Compound & Symmetry & Method & Remark & E_mix (ref. WAlO4 and WAlS4, both Cmmm) [meV atom⁻¹] \\
\hline
W2Al2S7O & Imm2, no. 44 & GGA-PBEsol & doubtful: the cell and its end members may not have kept one structure & 36.65 \\